band alignment (HSE06, as a correction to r2SCAN) predicts that the (101) surface of Cd3SiO5 (space group P4/nmm, no. 129) has a barrier for electrons from InP by HSE06 of -0.19 eV, a barrier for holes from InP by HSE06 of 1.35 eV and a limiting barrier from InP by HSE06 at the most stable face of -0.19 eV.

band alignment (HSE06, as a correction to r2SCAN) predicts that the (101) surface of Pr2Te4O11 (space group C2/c, no. 15) (against: InP) (remark: 4f levels left out) has a barrier for electrons from InP by HSE06 of 2.67 eV, a barrier for holes from InP by HSE06 of 0.73 eV and a limiting barrier from InP by HSE06 of 0.73 eV.

band alignment (HSE06, as a correction to r2SCAN) predicts that the (110) surface of Bi2WO6 (space group Aea2) (remark: a learned potential puts a cut that couldn't be used 0.12 J/m² lower) has a barrier for electrons from InP by HSE06 of 1.02 eV, a barrier for holes from InP by HSE06 of 1.17 eV and a limiting barrier from InP by HSE06 at the most stable face of 1.02 eV.

band alignment (HSE06, as a correction to r2SCAN) gives the (010) surface of BaBeSiO4 (space group Cm) a barrier for electrons from InP by HSE06 of 2.14 eV, a barrier for holes from InP by HSE06 of 2.83 eV and a limiting barrier from InP by HSE06 at the most stable face of 2.14 eV.

band alignment (HSE06, as a correction to r2SCAN+rVV10) predicts that the (001) surface of CuSr2TeO6 (space group I4/m, no. 87) (against: InP) has a barrier for electrons from InP by HSE06 of 2.68 eV, a barrier for holes from InP by HSE06 of -0.98 eV and a limiting barrier from InP by HSE06 of -0.98 eV.